Simulation summary

Crystal, Space group, Case, Method, Remark, Result
glassy La2Si2O7, -, "reaction Si-O + H2O → Si-OH + H-O of one molecule with one Si-O bond, site-averaged over 3 representative bonds", rev-vdW-DF2 on r²SCAN+rVV10 geometries, "barely checked against measurements; a learned potential made the glass; probably about 0.2 eV too low, to judge by coupled cluster on molecules; the search is unsure in glasses with a metal; at some sites the attacked bond doesn't fully break; a higher saddle may lie on the way; at some sites a higher saddle may lie on the way", saddle-point energy (isolated molecule + pristine glass taken as zero) 1.08 eV
the reaction Al(N(CH3)2)* + H* → Al* + HN(CH3)2* on Al-terminated Al3Ta(110), -, -, harmonic transition-state theory on r²SCAN+rVV10//rev-vdW-DF2, the same calculation in rev-vdW-DF2 missed its lab check on barriers, "log10(k_rev/s⁻¹) at 300 °C, per site at unit coverages 1.9"
antipolar orthorhombic (Pbca) ZrO2 with Mn on 6.25% of the cation sites and compensating vacancies on 3.12% of the O sites, -, "stress-free, one quasi-random Zr30Mn2O62 cell", r²SCAN+rVV10, not checked against measurements, short lattice constant of the pseudocubic cell 5.024 Å; bpc (apc ≤ bpc ≤ cpc) 5.107 Å; longest edge of the pseudocubic cell 5.254 Å
silicon dangling bond back-bonded to one oxygen and two germanium atoms near the interface of HfO2/SiO2 on Si0.75Ge0.25(001) biaxially strained to match silicon, -, "0.4 Å into the Si0.75Ge0.25 from interface 4, the lower (001) face of Si0.75Ge0.25 against SiO2, total charge 0, reaction: among the atoms of Si-Cl + H2O, a step that breaks Si-Cl and forms Si-O, Hf-Cl and Cl-H", r²SCAN+rVV10 + transition-state theory with a kT/h prefactor, one path at one site in one model; a more direct path may be much lower; the reactants have a lower arrangement; not checked against measurements, "order of magnitude, log10(k/s⁻¹), of the forward rate with zero-point vibrational energy correction at 125 °C 9.2; order of magnitude, log10(k/s⁻¹), of the forward rate with zero-point vibrational energy correction at 400 °C 10.9"
Mg2Ir5SiB2, P4/mbm, r2SCAN structure, HSE06 + Boltzmann transport with a constant mean free path, not checked against measurements, transverse orbital magnetoresistance Δρ/ρ at Bλ = 100 T nm (averaged over three axes) 3.6 %; transverse orbital magnetoresistance Δρ/ρ at Bλ = 1000 T nm (averaged over three axes) 80 %; orbital Δρ∥/ρ0 averaged over three axes at Bℓ = 100 T·nm 2.5 %; orbital Δρ∥/ρ0 averaged over three axes at Bℓ = 1000 T·nm 43 %
Cu(111) (clean surface), -, "reaction Hf(NMe2)4 → Hf(NMe2)3* + NMe2* (Hf(NMe2)4 = tetrakis(dimethylamido)hafnium) at a full inhibitor layer of (dimethylamino)dimethyl(octyl)silane (bound by SiMe2(nOct)(NMe2) → SiC12H28N* + ½ H2; 1.3 per nm²), surface cell area 1.48 nm²", optB88-vdW//r²SCAN+rVV10, "not checked against measurements; an unconfirmed saddle; the inhibitors move aside, over an unknown barrier", ETS relative to the separated reactants 0.39 eV; reaction barrier from the adsorbed state 1.39 eV
zinc-blende Si0.5Ge0.5, -, "B-on-Si substitution complexed with a Ge vacancy, ordered compound, not a random alloy, M_tot(q = 0) = 1 μB, M_tot(q = -1) = 0 μB", r2SCAN, "the same atoms are lower as another defect; the spin is unsure; from an extrapolated curve; such barriers missed their lab check, and real ones can be far lower", "ΔEb for electron capture, q = 0 (classical, from potential energy curves along the configuration coordinate) 1.48 eV; activation barrier for capture of an electron at charge 0, Marcus model 0.09 eV; classical thermal barrier for hole capture from the 1D configuration-coordinate model, starting charge state -1 0.05 eV; Marcus barrier for valence-band hole capture by the -1 charge state 0.00 eV"
gas-phase dissociation CF3OCF=CF2⁺ → CF2CFO⁺ + CF3, -, parent molecule: perfluoro(methyl vinyl ether), ωB97M-V//ωB97X-D3(BJ), not checked against measurements, dissociation energy at 0 K 2.52 eV
MoO(OH)F2* dissociation into MoOF2* and OH* on Mo(110), -, -, r²SCAN+rVV10//rev-vdW-DF2, the same calculation in rev-vdW-DF2 missed its lab check; the saddle has no imaginary mode on a rigid slab, "ETS − EIS, with the adsorbed reactant as initial state 0.35 eV"
amorphous MoO3 with 4.1 OH per nm² (a model of molybdenum's native oxide), -, "reaction RuO4 → RuO4 (which only trades O with the surface, and is left with no bond to it), 1.46 nm² cell", ωB97M-V//r²SCAN+rVV10, "r2SCAN+rVV10 missed its lab check on barriers; from a constrained structure, not a true saddle; one patch of a glass that a learned potential made", reaction barrier from the adsorbed state 1.45 eV; ETS relative to the separated reactants 0.92 eV
Ru interstitial in a-La2Si2O7, -, "total cell charge 0, mean over cells of the lowest-energy site", r²SCAN+rVV10 on r²SCAN geometries, not checked against measurements; a learned potential made the glass, solution energy with bulk ruthenium as the reference state 3.27 eV; solution energy relative to a free Ru atom -3.40 eV
star-C4 adsorbed on Si-terminated tetragonal WSi2(112), -, star-C4: three bare carbon atoms around a fourth, RPBE//rev-vdW-DF2, the same calculation in rev-vdW-DF2 missed its lab check; the surface itself rearranges, reaction energy of formation from gaseous CH4 and gaseous H2 9.11 eV
"Pca2₁ ZrO2 with 6.25% Ba on cation sites, compensated by vacancies on 3.12% of O sites", -, "single-domain (111) epitaxial film at -2% in-plane biaxial strain, single Zr30Ba2O62 SQS, 1 ∥ long axis, 3 ∥ polarization defined relative to the fluorite phase", r2SCAN, not checked against measurements, elastic stiffness coefficient c11 (Voigt notation) 352 GPa; elastic stiffness coefficient c22 (Voigt notation) 316 GPa; elastic stiffness coefficient c33 (Voigt notation) 326 GPa; elastic stiffness coefficient c23 (Voigt notation) 103 GPa; elastic stiffness coefficient c13 (Voigt notation) 111 GPa; elastic stiffness coefficient c12 (Voigt notation) 136 GPa
interstitial O in amorphous InGaZnO4, -, "at a site where it rests at charge 0 as a peroxide ion, with O bonded to Ga at 1.96 Å, Zn at 2.07 Å, In at 2.38 Å, and O bonded to Ga at 2.05 Å, Ga at 2.12 Å, In at 2.38 Å", HSE06 (relaxed in HSE06), "a learned potential made the glass; not checked against measurements, and a related check on crystals missed; the RPA puts such levels lower in energy; one site in one model; includes a lasting rearrangement of the glass", charge-state transition level (2−/0) under the CBM 1.12 eV
beta-silicon nitride, -, "C-on-N substitution complexed with an interstitial H atom, charge -1, spin 1/2, on the N site with 3 Si at a mean 1.74 Å, about Cs symmetry, nucleus: Si with 4 N at 1.73 to 1.84 Å, with the most spin, mean of 2 alike", HSE06, this charge is never the stable one, N↑ − N↓ in the atom's Voronoi cell 0.222 electrons; integrated s spin density inside the atomic PAW sphere 0.006 electrons; p-projected spin magnetization within the atom's PAW sphere 0.051 electrons; Nd↑ − Nd↓ in the atom's PAW sphere 0.034 electrons
"aqueous conversion of [Zn(C3H4N2)(H2O)5]²⁺ (octahedral, singlet, ligand bound by 1 ring N, protonated at ring N) to [Zn(C3H4N2)(H2O)4]²⁺ (trigonal bipyramidal, singlet, ligand bound by 1 ring N, protonated at ring N)", -, "balanced by liquid water; ligand, in any protonation state: imidazole", r²SCAN-D4/SMD//B3LYP-D4 with no outer waters, not checked against measurements, standard-state Gibbs free energy change (25 °C) 3.1 kJ mol⁻¹
vacancy of N in free-standing monolayer h-BN, -, -, HSE06, the conduction band edge is a weakly bound state; such values missed their lab check, donor ionization energy (0/+) 3.04 eV; charge-state transition level (−/0) under the CBM 0.93 eV
removal of one bromine atom from an isolated SiFClBr molecule to leave SiFCl, -, -, ωB97M-V//ωB97X-D3(BJ), not checked against measurements, BDE(0 K) 1.83 eV
amorphous In-Ga-Zn oxide (In:Ga:Zn = 1:3:2), -, "In atom (bonded to 5 O; 1.98 Å from the defect) at an O vacancy (charge +2; the missing O was bonded to 2 In and 2 Zn; nearest metals In at 2.0 Å, In at 2.2 Å, Zn at 2.7 Å, Zn at 3.2 Å and Zn at 3.7 Å)", HSE06 on r²SCAN geometries, "such values missed their lab check, which had only other elements; a learned potential made the glass", ¹¹⁵In quadrupolar coupling constant C_Q -167 MHz
InAuLa, P-62m, structure optimized with r2SCAN, PBEsol + Boltzmann transport with a constant mean free path, the same calculation in r2SCAN missed its lab check; so anisotropic that a polycrystal's value can lie far from the mean, apparent carrier concentration from the magnitude of the mean Hall coefficient at 295 K 0.921 ×10²² cm⁻³; Hall-effect mobility at 295 K per nm of carrier mean free path 2.52 cm² V⁻¹ s⁻¹
bare (010) β-Ga2O3, -, "C atom (in C5HF6O2; bonded to 3 F and C; C-F 1.31 to 1.42 Å, C-C 1.57 Å) of reacted hexafluoroacetylacetone (enol) (split into C5HF6O2 (on Ga and O) and H (on O)), surface coverage 0.73 nm⁻²", HSE06 ΔSCF on r²SCAN+rVV10 geometries, "its lab check passed, but had no case like this; the surface is metastable, as it has a lower form; other products may be lower; less sure, as electrons probably drifted into a level that the hole pulls down", "EB(C 1s) (adsorbate-free surface E_vac = 0, calibrated to one experimental line) 298.49 eV"
the aqueous equilibrium [MnCl2(H2O)4] + Cl⁻ ⇌ [MnCl3(H2O)2]⁻ + 2 H2O, -, -, ωB97M-V/C-PCM//B3LYP-D4 with no outer waters, the same calculation in ωB97M-V/SMD missed its lab check, log10 of the complex formation constant at 25 °C 3.0
gas-phase reaction Ru(EtCp)Et(CO)2 → Ru(EtCp)Et(CO) + CO, -, -, PBE0-D3(BJ), -, Ru-C bond length to the leaving ligand in the reactant 1.852 Å; summed Wiberg-Mayer bond order to the departing ligand 1.09; compliance-based force constant of the bond that breaks 350 N/m; Bader charge of the leaving ligand in the reactant -0.19 e; electronic dissociation energy with fragments kept at their geometries in the reactant 271 kJ mol⁻¹
single F-for-O substitution in an amorphous oxide with cation composition In:Ga:Zn = 2:1:1, -, "O position with first-shell In at 2.02, 2.06, 2.12 Å in the undefected host, EF at the CB minimum, (1/2)F2 and (1/2)O2 as energy references", HISS, a learned potential made the glass; not checked against measurements; one site in one model, defect formation energy E^f[X^q] for q = +1 -1.19 eV
wurtzite gallium(III) nitride, P6_3mc, "Ga vacancy complexed with an interstitial F atom, charge +1, spin 3/2, about C3v symmetry, nucleus: Ga with 4 N at 1.94 to 1.95 Å, 3.46 Å from the atom with the most spin, mean of 3 alike", r²SCAN on HSE06 geometries, a state with opposed spins is lower; the ground state is unsure, ⁶⁹Ga nuclear quadrupole coupling eQV_zz/h 2.58 MHz; N↑ − N↓ in the atom's Voronoi cell -0.001 electrons
a-SiO2 with an OH site density of 4.1 sites/nm², -, "reaction [C2H3O2]* + HfCpCl3 → Cl* + [C2H3O2]Hf(C5H5)Cl2 (HfCpCl3 = trichloro(cyclopentadienyl)hafnium) at a full inhibitor layer of acetic acid (bound by AcOH + OH* → C2H3O2* + H2O; 3.4 per nm²), surface cell area 1.45 nm²", ωB97M-V//r²SCAN+rVV10, not checked against measurements; an unconfirmed saddle; one patch of a glass that a learned potential made; the slab has a lower form, ETS relative to the separated reactants -0.03 eV; reaction barrier from the adsorbed state 0.98 eV
gaseous SiH(OMe)2, -, name: hydridodimethoxosilicon, binary-encounter-Bethe (BEB) theory on Hartree-Fock orbitals with an ωB97M-V threshold, not checked against measurements, maximum total ionisation cross section by electron impact 11.6 Å²; energy of the electron-impact ionisation cross-section maximum 80 eV
gaseous Si(O)H2⁺, -, "doublet, cation of: dihydridooxosilicon", ωB97X-D3(BJ), the ion is at best metastable, Hirshfeld charge q(Si) 0.91 e; Hirshfeld charge q(O) -0.03 e; Hirshfeld net atomic charge on each hydrogen 0.06 e; Hirshfeld spin on Si 0.05; Hirshfeld spin on O 0.89; Hirshfeld atomic spin population of each H 0.03
reaction Ru(cymene)* + O* → Ru(cyclo[C(C(CH3)2)CHCHC(CH3)CHCH])* + OH* on Ru(10-11), -, cymene: p-cymene, harmonic transition-state theory on r²SCAN+rVV10//rev-vdW-DF2, "the same calculation in rev-vdW-DF2 missed its lab check on barriers; the barrier may be too low, as DFT didn't follow the whole path", "log10 of the forward rate constant in site⁻¹ s⁻¹ at 200 °C and unit coverages -2.2; log10 of the forward rate constant in site⁻¹ s⁻¹ at 300 °C and unit coverages 0.5; log10 of the forward rate constant in site⁻¹ s⁻¹ at 400 °C and unit coverages 2.5; log10(k_rev/s⁻¹) at 300 °C, per site at unit coverages -2.3"
gas-phase dissociative electron attachment e⁻ + Ti(SiMe3)Cl3 → TiCl3 + SiMe3⁻, -, -, ωB97M-V//ωB97X-D3(BJ), not checked against measurements, "Eth (thermochemical, 0 K) 0.97 eV"
bare W(110), -, "reaction [C4H11O3P]* + Mo(PhEt)2 → [C4H11O3P]Mo(PhEt)* + PhEt (Mo(PhEt)2 = bis(ethylbenzene)molybdenum) at a full inhibitor layer of butylphosphonic acid (bound by BuPO3H2 → PC4H10O3* + ½ H2; 5.4 per nm²), 1.48 nm² cell, gas at 10 Pa", transition-state theory on optB88-vdW//r²SCAN+rVV10, "not checked against measurements; from a constrained structure, not a true saddle; the final products' energy is unknown; with estimated vibrations", "log10(r_net / s⁻¹) per site at 150 °C, competing reactions neglected -72.4; log10(r_net / s⁻¹) per site at 250 °C, competing reactions neglected -59.1; log10(r_net / s⁻¹) per site at 350 °C, competing reactions neglected -50.1"
TaSi2, P6222, "Li on Ta's site, rich limits set by the pure elements or spontaneous vacancies, ignoring other compounds", optB86b-vdW on r²SCAN geometries, not checked against measurements, dissolution energy of Li from bulk Li (Ta-rich) 1.99 eV; dissolution energy of Li from bulk Li (Si-rich) 0.63 eV